Task: estimate the r²SCAN+rVV10 result for orthorhombic ordered SnTe0.5Se0.5 [Ama2].
Answer: calculated E_g^dir 0.45 eV

Task: estimate the r²SCAN+U result for monoclinic Li3MoF5 [Cm].
Answer: largest site-resolved magnetic moment 2.22 μB, saturation magnetisation μ_0M_s 0.00 T and ferromagnetic stabilization energy relative to the lowest competing magnetic order -20 meV per magnetic atom

Task: estimate the r2SCAN result for SrP5 [P21/m].
Answer: magnetic moment per atom 0.00 Bohr magnetons per atom

Task: estimate the HSE06 result for Rb2Te2 [Pbam].
Answer: calculated band gap 1.64 eV